Simulation summary

1. single-layer MoSi₂N₄ in contact with ruthenium (0001): r2SCAN+rVV10 with HSE06 band edges (remark: this method failed a lab check: a barrier's change between two contacts, against spectra) electron barrier 0.324 eV, hole barrier 2.053 eV
2. barium titanate (100) [Amm2]/thallium indium disulfide (0001) [P6₃/mmc] stack: r2SCAN+rVV10 work of separation 0.29 J/m², shortest distance across 2.95 Å, interface dipole 0.15 eV
3. 2D heterostructure zirconium diselenide/hafnium nitride bromide: HSE06 with r2SCAN's spin-orbit shift calculated lower sheet's gap 2.972 eV, calculated upper sheet's gap 1.075 eV
4. lutetium (0001) [P6₃/mmc]/silicon carbide (110) [F4̄3m] stack: r2SCAN+rVV10 (remark: this method failed a lab check: work of separation) work of separation 4.07 J/m²
5. KTaO3/LaAl0.25Sc0.75O3 on KTaO3(001): a dielectric-dependent hybrid + SOC (remark: this method failed a lab check: barrier for electrons) electron barrier from the first layer into the second 2.595 eV
6. Cu₂CdSiSe₄ (110) [Pmn2₁]/scandium chloride (0001) [R3̄] stack: r2SCAN+rVV10 work of separation 0.17 J/m², shortest distance across 3.42 Å, interface dipole 0.17 eV
7. Im-3m Cs(110) on F-43m LiZnP(110): r2SCAN+rVV10 (remark: this method failed a lab check: work of separation) work of separation 0.39 J/m²
8. dizirconium silicide/silicon (110) Schottky contact: r2SCAN interface energy 0.82 J/m²